First-principles data

gaseous HfF2(OH)2, name: difluorodihydroxohafnium by ωB97M-V without VV10//ωB97X-D3(BJ) (remark: not checked against measurements) -> mean electronic polarisability at zero frequency 6.58 Å^3
gaseous CdCl, name: cadmium monochloride by ωB97M-V without VV10//ωB97X-D3(BJ) (remark: not checked against measurements) -> mean electronic polarisability at zero frequency 8.55 Å^3
gaseous Mo(MeCp)(NO), name: (methylcyclopentadienyl)(nitrosyl)molybdenum by ωB97M-V without VV10//ωB97X-D3(BJ) (remark: not checked against measurements; a ground state's spin is unsure) -> mean electronic polarisability at zero frequency 18.7 Å^3
gaseous TeHI, name: hydridoiodotellurium by ωB97M-V without VV10//ωB97X-D3(BJ) (remark: not checked against measurements) -> mean electronic polarisability at zero frequency 11.4 Å^3
gaseous SnMe2Br, name: bromodimethyltin by ωB97M-V without VV10//ωB97X-D3(BJ) (remark: not checked against measurements) -> mean electronic polarisability at zero frequency 14.0 Å^3
gaseous Al2Cl6, name: aluminium trichloride dimer by ωB97M-V without VV10//ωB97X-D3(BJ) (remark: not checked against measurements) -> mean electronic polarisability at zero frequency 18.2 Å^3
gaseous TiCl3(O2CH), name: trichloro(formato)titanium by ωB97M-V without VV10//ωB97X-D3(BJ) (remark: not checked against measurements) -> mean electronic polarisability at zero frequency 14.3 Å^3
gaseous ZrMeCl3, name: trichloro(methyl)zirconium by ωB97M-V without VV10//ωB97X-D3(BJ) (remark: not checked against measurements) -> mean electronic polarisability at zero frequency 14.4 Å^3
gaseous Mg(vinyl)Cl, name: chloro(vinyl)magnesium by ωB97M-V without VV10//ωB97X-D3(BJ) (remark: not checked against measurements) -> mean electronic polarisability at zero frequency 9.53 Å^3
gaseous ZrF4(C2H4), name: (ethylene)tetrafluorozirconium by ωB97M-V without VV10//ωB97X-D3(BJ) (remark: not checked against measurements) -> mean electronic polarisability at zero frequency 9.09 Å^3
gaseous AlH(NH2), name: amidohydridoaluminium by ωB97M-V without VV10//ωB97X-D3(BJ) (remark: not checked against measurements) -> mean electronic polarisability at zero frequency 7.40 Å^3
gaseous MnCp, name: (cyclopentadienyl)manganese by ωB97M-V without VV10//ωB97X-D3(BJ) (remark: not checked against measurements) -> mean electronic polarisability at zero frequency 14.3 Å^3
gaseous BCl3(PH3), name: trichloro(phosphine)boron by ωB97M-V without VV10//ωB97X-D3(BJ) (remark: not checked against measurements) -> mean electronic polarisability at zero frequency 12.6 Å^3
gaseous GeH2(NHMe2), name: (dimethylamine)dihydridogermanium by ωB97M-V without VV10//ωB97X-D3(BJ) (remark: not checked against measurements) -> mean electronic polarisability at zero frequency 11.6 Å^3
gaseous BeBr2, name: beryllium dibromide by ωB97M-V without VV10//ωB97X-D3(BJ) (remark: not checked against measurements) -> mean electronic polarisability at zero frequency 8.49 Å^3
gaseous ZnMe(NCO), name: (isocyanato)(methyl)zinc by ωB97M-V without VV10//ωB97X-D3(BJ) (remark: not checked against measurements) -> mean electronic polarisability at zero frequency 8.63 Å^3